Relaxed structures from a DFT study of Ga on Mg's site next to a vacancy of O in MgO (Fm-3m)

They can include metastable forms, forms that only their symmetry keeps from distorting, and reference structures, such as a clean host or a free molecule. Many lattices were held, and may come from another functional. Learned potentials proposed many of the starting structures, and made any amorphous part.

A supercell with the defect (1 Ga, 79 Mg and 79 O atoms, net moment 1 μB), relaxed in HSE06:
159
Lattice="4.2038 8.4076 -8.4076 8.4076 8.4076 4.2038 8.4076 -8.4076 4.2038" pbc="T T T"
O 8.407 4.204 -6.304
Mg 4.202 6.305 -6.304
O 6.303 6.301 -6.305
Mg 8.406 6.298 -6.301
Mg 6.301 8.396 -6.308
O 8.406 8.388 -6.299
O 8.406 2.103 -4.201
Mg 10.505 2.097 -4.205
O 12.598 2.09 -4.204
O 2.102 4.204 -4.202
Mg 4.206 4.204 -4.205
O 6.308 4.204 -4.202
Mg 8.406 4.204 -4.199
O 10.503 4.204 -4.207
Mg 12.573 4.204 -4.215
O 4.205 6.307 -4.203
Mg 6.303 6.303 -4.199
O 8.406 6.304 -4.201
Mg 10.505 6.31 -4.205
O 12.598 6.317 -4.204
O 6.306 8.409 -4.207
Mg 8.406 8.399 -4.197
O 10.506 8.412 -4.207
O 8.407 10.5 -4.2
Mg 10.506 10.513 -4.204
O 10.517 12.611 -4.199
Mg 12.618 12.611 -4.196
O 8.408 0 -2.101
Mg 10.509 -0.003 -2.102
O 12.611 -0.001 -2.102
O 2.1 2.099 -2.099
Mg 4.204 2.105 -2.09
O 6.308 2.098 -2.1
Mg 8.409 2.103 -2.099
O 10.509 2.098 -2.103
Mg 12.601 2.096 -2.107
O 14.721 2.109 -2.11
O 4.204 4.204 -2.118
Mg 6.301 4.204 -2.089
O 8.421 4.204 -2.11
Mg 10.507 4.204 -2.105
O 12.593 4.204 -2.098
Mg 14.654 4.204 -2.108
O 6.308 6.309 -2.1
Mg 8.409 6.304 -2.099
O 10.508 6.309 -2.103
Mg 12.601 6.311 -2.107
O 14.721 6.299 -2.11
O 8.408 8.407 -2.101
Mg 10.509 8.411 -2.102
O 12.611 8.409 -2.102
Mg 14.708 8.42 -2.104
O 16.814 8.427 -2.095
Mg 8.409 10.504 -2.094
O 10.509 10.511 -2.101
Mg 12.61 10.51 -2.1
O 14.711 10.514 -2.101
Mg 16.813 10.517 -2.098
Mg 10.515 12.611 -2.092
O 12.613 12.611 -2.099
Mg 14.713 12.611 -2.097
Mg 6.31 -2.107 0
O 8.411 -2.104 0.001
Mg 10.513 -2.104 0.005
O 2.091 -0.015 0.001
Mg 4.204 -0.041 -0.009
O 6.316 -0.015 0.001
Mg 8.412 -0.003 0
O 10.512 -0.003 0
Mg 12.613 -0.001 0.001
O 4.204 1.985 -0.015
Mg 2.094 2.093 -0.008
Mg 6.313 2.093 -0.008
O 8.42 2.092 0.002
Mg 10.513 2.095 -0.002
O 12.613 2.104 -0.007
Mg 14.715 2.104 -0.002
O 6.419 4.204 -0.014
Mg 8.445 4.204 -0.008
O 10.514 4.204 0
Mg 12.603 4.204 0.001
O 14.704 4.204 0.002
Mg 6.313 6.315 -0.008
O 8.42 6.316 0.002
Mg 10.513 6.312 -0.002
O 12.613 6.304 -0.008
Mg 14.715 6.304 -0.002
O 16.814 6.314 0.003
Mg 18.913 6.303 -0.001
Mg 8.412 8.411 0
O 10.512 8.41 0
Mg 12.612 8.409 0.001
O 14.714 8.406 -0.003
Mg 16.813 8.417 0.007
O 18.914 8.403 -0.003
Mg 10.513 10.511 0.005
O 12.612 10.507 0
Mg 14.711 10.512 0.005
Mg 16.815 4.204 0.052
Ga 4.203 4.204 0.222
Mg 6.301 -4.204 2.097
O 8.393 -4.204 2.091
Mg 10.515 -4.204 2.114
O 6.303 -2.104 2.102
Mg 8.407 -2.104 2.102
O 10.508 -2.099 2.104
Mg 12.612 -2.105 2.114
Mg 6.309 -0.011 2.099
O 8.406 0.002 2.102
Mg 10.513 0.002 2.102
O 12.612 0.017 2.09
Mg 14.712 0.003 2.102
Mg 4.203 2.042 2.098
O 6.297 2.109 2.094
Mg 8.417 2.098 2.099
O 10.512 2.104 2.101
Mg 12.612 2.106 2.095
O 14.715 2.106 2.101
Mg 6.364 4.204 2.099
O 8.424 4.204 2.11
Mg 10.514 4.204 2.105
O 12.609 4.204 2.101
Mg 14.708 4.204 2.108
O 16.815 4.204 2.108
O 6.297 6.298 2.094
Mg 8.417 6.31 2.099
O 10.512 6.303 2.101
Mg 12.612 6.302 2.095
O 14.715 6.301 2.1
Mg 16.816 6.311 2.11
O 18.917 6.304 2.103
O 8.406 8.406 2.102
Mg 10.513 8.406 2.102
O 12.612 8.391 2.091
Mg 14.711 8.404 2.102
O 10.394 -4.204 4.188
Mg 10.502 -2.093 4.196
O 12.612 -1.985 4.189
Mg 8.403 0.005 4.202
O 10.499 0.015 4.205
Mg 12.611 0.041 4.195
O 14.723 0.015 4.205
O 8.403 2.105 4.202
Mg 10.505 2.107 4.204
O 12.611 2.111 4.203
Mg 14.718 2.107 4.204
O 16.818 2.103 4.204
O 10.51 4.204 4.207
Mg 12.61 4.204 4.204
O 14.711 4.204 4.201
Mg 16.818 4.204 4.208
O 8.403 6.302 4.202
Mg 10.505 6.301 4.204
O 12.611 6.296 4.203
Mg 8.403 8.403 4.202
Mg 12.611 -2.041 6.301
Mg 14.717 0.01 6.302
O 14.711 2.104 6.305
Mg 16.814 2.104 6.306
